| Compound | System | Method | Remark | Result |
|---|---|---|---|---|
| amorphous Al₂O₃ with 7.2 OH/nm² | reaction O-H* + MoO2Cl2 → O-MoO2Cl* + HCl at a full inhibitor layer of phenol (bound by phenol + OH* → C6H5O* + H2O; 3.6 per nm²), surface cell area 1.11 nm², p = 10 Pa | transition-state theory on r2SCAN+rVV10 | not checked against measurements; an unconfirmed saddle; one patch of a glass that a learned potential made; the separated products may be too high; the slab has a lower form; with estimated vibrations | lg(r_net / s⁻¹) per site, competing pathways excluded, T = 250 °C -4.0; lg(r_net / s⁻¹) per site, competing pathways excluded, T = 400 °C -3.4; lg(r_net / s⁻¹) per site, competing pathways excluded, T = 550 °C -2.9 |
| amorphous Si3N4 with 4.3 NH2 and 4.3 NH per nm² | reaction C2H2N3* + H* → triazole at a full inhibitor layer of 1,2,4-triazole (bound by triazole + NH2* → C2H2N3* + NH3; 3.4 per nm²), 1.16 nm² cell | transition-state theory on ωB97M-V//r2SCAN+rVV10 | r2SCAN+rVV10 missed its lab check on layers' densities and losses; a higher saddle may lie on the way; its edge-sharing tetrahedra may be unusually reactive; one patch of a glass that a learned potential made; the loss may only thin the layer; the slab has a lower form | lg(r_net / s⁻¹) per site, competing pathways excluded, T = 150 °C -27.0; lg(r_net / s⁻¹) per site, competing pathways excluded, T = 250 °C -18.4; lg(r_net / s⁻¹) per site, competing pathways excluded, T = 350 °C -12.7; lg(r_net / s⁻¹) per site, competing pathways excluded, T = 450 °C -8.5 |
| amorphous SiO₂ with 4.1 OH/nm² | reaction [C2H3O2]* + Ta(NMe2)5 → NMe2* + [C2H3O2]Ta(NMe2)4 (Ta(NMe2)5 = pentakis(dimethylamido)tantalum) at a full inhibitor layer of acetic acid (bound by AcOH + OH* → C2H3O2* + H2O; 3.4 per nm²), less one molecule per cell,, surface cell area 1.45 nm², p = 10 Pa | transition-state theory on rev-vdW-DF2//r2SCAN+rVV10 | not checked against measurements; an unconfirmed saddle; one patch of a glass that a learned potential made; the separated products may be too high; the slab has a lower form; with estimated vibrations | lg(r_net / s⁻¹) per site, competing pathways excluded, T = 150 °C -12.7; lg(r_net / s⁻¹) per site, competing pathways excluded, T = 250 °C -10.9; lg(r_net / s⁻¹) per site, competing pathways excluded, T = 350 °C -9.6 |
| bare TiN(100) | reaction [C4H3S]* + Ru(EtCp)2 → EtCp* + [C4H3S]Ru(EtCp)* (Ru(EtCp)2 = bis(ethylcyclopentadienyl)ruthenium) at a full inhibitor layer of thiophene (bound by thiophene → C4H3S* + ½ H2; 3.9 per nm²), less one molecule per cell,, 1.78 nm² cell, gas at 10 Pa | transition-state theory on optB88-vdW//r2SCAN+rVV10 | not checked against measurements; from a constrained structure, not a true saddle; the final products' energy is unknown; with estimated vibrations | lg(r_net / s⁻¹) per site, competing pathways excluded, T = 150 °C -30.4; lg(r_net / s⁻¹) per site, competing pathways excluded, T = 250 °C -24.2; lg(r_net / s⁻¹) per site, competing pathways excluded, T = 350 °C -20.4 |
| amorphous Ta₂O₅ with 4.7 OH/nm² | reaction [C2H5O]* + MoO2Cl2 → Cl* + [C2H5O]MoO2Cl at a full inhibitor layer of ethanol (bound by EtOH + OH* → C2H5O* + H2O; 4.7 per nm²), surface cell area 1.27 nm², p = 10 Pa | transition-state theory on r2SCAN+rVV10 | not checked against measurements; from a constrained structure, not a true saddle; one patch of a glass that a learned potential made; the adsorbed product is only the whole precursor, with a bridging ligand; the products lie above the transition state; the slab has a lower form; with estimated vibrations | lg(r_net / s⁻¹) per site, competing pathways excluded, T = 250 °C 3.5; lg(r_net / s⁻¹) per site, competing pathways excluded, T = 400 °C 2.5; lg(r_net / s⁻¹) per site, competing pathways excluded, T = 550 °C 1.7 |
| clean (110) facet of Mo | reaction C2H5O* + H2O → EtOH + OH* at a full inhibitor layer of ethanol (bound by EtOH → C2H5O* + ½ H2; 5.9 per nm²), surface cell area 1.54 nm², p = 10 Pa | transition-state theory on optB88-vdW//r2SCAN+rVV10 | r2SCAN+rVV10 missed its lab check on layers' densities and losses; a barrierless path may exist; includes a rearrangement of the surface; the loss may only thin the layer; the reference surface relaxed to a lower form | lg(r_net / s⁻¹) per site, competing pathways excluded, T = 150 °C 2.0; lg(r_net / s⁻¹) per site, competing pathways excluded, T = 250 °C 2.7; lg(r_net / s⁻¹) per site, competing pathways excluded, T = 350 °C 3.1; lg(r_net / s⁻¹) per site, competing pathways excluded, T = 450 °C 3.3 |
| hydroxylated monoclinic ZrO₂(1̄11) facet bearing 4.5 bridging OH groups per square nanometer | reaction [C4H8O]H* + Hf(NMe2)4 → [C4H8O]Hf(NMe2)3* + HNMe2 (Hf(NMe2)4 = tetrakis(dimethylamido)hafnium) at a full inhibitor layer of butanal (bound by butanal + H* → C4H9O*; 3.0 per nm²), surface cell area 1.33 nm², p = 10 Pa | transition-state theory on optB88-vdW//r2SCAN+rVV10 | not checked against measurements; from a constrained structure, not a true saddle; the top may be a constrained point on the way into the layer; with estimated vibrations | lg(r_net / s⁻¹) per site, competing pathways excluded, T = 150 °C -5.7; lg(r_net / s⁻¹) per site, competing pathways excluded, T = 250 °C -6.0; lg(r_net / s⁻¹) per site, competing pathways excluded, T = 350 °C -6.3 |
| clean (110) facet of W | reaction AlMe3 → C3H8Al* + H* (by C-H scission; AlMe3 = trimethylaluminium) at a full inhibitor layer of butanethiol (bound by BuSH → C4H9* + S* + ½ H2; 2.7 per nm²), surface cell area 1.48 nm², p = 10 Pa | transition-state theory on rev-vdW-DF2//r2SCAN+rVV10 | not checked against measurements; its electronic state is in doubt; the inhibitors move aside, over an unknown barrier; with estimated vibrations | lg(r_net / s⁻¹) per site, competing pathways excluded, T = 150 °C -6.9; lg(r_net / s⁻¹) per site, competing pathways excluded, T = 250 °C -6.0; lg(r_net / s⁻¹) per site, competing pathways excluded, T = 350 °C -5.3 |
| clean (101̄0) facet of Ru | reaction aniline → NHPh* + H* (by N-H scission), surface cell area 0.92 nm², p = 10 Pa | transition-state theory on optB88-vdW//r2SCAN+rVV10 | r2SCAN+rVV10 missed its lab check on sticking probabilities; its electronic state is in doubt; r2SCAN+rVV10's magnetism here may be an artefact; with estimated vibrations | lg(r_net / s⁻¹) per site, competing pathways excluded, T = 150 °C 3.7; lg(r_net / s⁻¹) per site, competing pathways excluded, T = 250 °C 4.3; lg(r_net / s⁻¹) per site, competing pathways excluded, T = 350 °C 4.3; lg(r_net / s⁻¹) per site, competing pathways excluded, T = 450 °C 4.3 |
| amorphous WO3 with 4.1 OH per nm² (a model of tungsten's native oxide) | reaction RuO4 → RuO4 (which only trades O with the surface, and is left with no bond to it), 1.46 nm² cell, gas at 10 Pa | transition-state theory on r2SCAN+rVV10 | this method missed its lab check on sticking probabilities; a product has no bond to the surface, and might desorb; one patch of a glass that a learned potential made; the product can fall back, so it assumes a further step that takes 1 s; the saddle covers only part of the step; the saddle may be that of another motion | lg(r_net / s⁻¹) per site, competing pathways excluded, T = 150 °C -6.8; lg(r_net / s⁻¹) per site, competing pathways excluded, T = 250 °C -6.8; lg(r_net / s⁻¹) per site, competing pathways excluded, T = 350 °C -7.5; lg(r_net / s⁻¹) per site, competing pathways excluded, T = 450 °C -8.1 |
| (0001) face of 4H-SiC with a single OH on every outermost silicon | reaction O-H* + Ru(tmm)(CO)3 → O-Ru(CO)3(tmm·H)* (Ru(tmm)(CO)3 = tricarbonyl(trimethylenemethane)ruthenium), surface cell area 0.98 nm², p = 10 Pa | transition-state theory on HSE06-D3(BJ)//r2SCAN+rVV10 | r2SCAN+rVV10 missed its lab check on sticking probabilities; on the hexagonally stacked one of this polytype's two terraces; the product can fall back, so it assumes a further step that takes 1 s; with estimated vibrations | lg(r_net / s⁻¹) per site, competing pathways excluded, T = 150 °C -21.9; lg(r_net / s⁻¹) per site, competing pathways excluded, T = 250 °C -20.2; lg(r_net / s⁻¹) per site, competing pathways excluded, T = 350 °C -19.0; lg(r_net / s⁻¹) per site, competing pathways excluded, T = 450 °C -18.1 |
| amorphous HfO₂ with 6.7 OH/nm² | reaction HfCl4 → HfCl3* + Cl* at a full inhibitor layer of benzenethiol (bound by PhSH + OH* → C6H5S* + H2O; 4.2 per nm²), less one molecule per cell,, surface cell area 1.19 nm², p = 10 Pa | transition-state theory on optB88-vdW//r2SCAN+rVV10 | not checked against measurements; one patch of a glass that a learned potential made; the product can fall back, so it assumes a further step that takes 1 s; the top may be a constrained point on the way into the layer; with estimated vibrations | lg(r_net / s⁻¹) per site, competing pathways excluded, T = 150 °C -8.7; lg(r_net / s⁻¹) per site, competing pathways excluded, T = 250 °C -9.5; lg(r_net / s⁻¹) per site, competing pathways excluded, T = 350 °C -10.1 |
| clean (111) facet of Cu | reaction HfCp(NMe2)3 → Hf(C5H5)(NMe2)2* + NMe2* (HfCp(NMe2)3 = (cyclopentadienyl)tris(dimethylamido)hafnium) at a full inhibitor layer of 1-octanethiol (bound by OctSH → C8H17S* + ½ H2; 6.1 per nm²), surface cell area 1.48 nm², p = 10 Pa | transition-state theory on optB88-vdW//r2SCAN+rVV10 | not checked against measurements; a surface atom is drawn up, over an unknown barrier; from a constrained structure, not a true saddle; its electronic state is in doubt; the final products' energy is unknown; with estimated vibrations | lg(r_net / s⁻¹) per site, competing pathways excluded, T = 150 °C -48.2; lg(r_net / s⁻¹) per site, competing pathways excluded, T = 250 °C -40.0; lg(r_net / s⁻¹) per site, competing pathways excluded, T = 350 °C -34.5 |
| O-MoCl₄*-bearing amorphous TiO₂ surface with 4.1 OH per nm², made by O-H* + MoCl₅ → O-MoCl₄* + HCl | reaction MoCl4* + H2 → MoHCl3* + HCl, surface cell area 1.46 nm², p = 10 Pa | transition-state theory on optB88-vdW//r2SCAN+rVV10 | not checked against measurements; one patch of a glass that a learned potential made | lg(r_net / s⁻¹) per site, competing pathways excluded, T = 150 °C -13.8; lg(r_net / s⁻¹) per site, competing pathways excluded, T = 250 °C -10.1; lg(r_net / s⁻¹) per site, competing pathways excluded, T = 350 °C -7.6; lg(r_net / s⁻¹) per site, competing pathways excluded, T = 450 °C -5.8 |
| bare Pt(111) | reaction Hf(NMe2)4 → C8H23HfN4* + H* (by C-H scission; Hf(NMe2)4 = tetrakis(dimethylamido)hafnium) at a full inhibitor layer of trimethoxy(propyl)silane (bound by Si(nPr)(OMe)3 → SiC6H15O3* + ½ H2; 1.8 per nm²), 1.67 nm² cell, gas at 10 Pa | transition-state theory on optB88-vdW//r2SCAN+rVV10 | not checked against measurements; assumes that the H is carried off; with estimated vibrations | lg(r_net / s⁻¹) per site, competing pathways excluded, T = 150 °C -0.9; lg(r_net / s⁻¹) per site, competing pathways excluded, T = 250 °C -1.9; lg(r_net / s⁻¹) per site, competing pathways excluded, T = 350 °C -2.6 |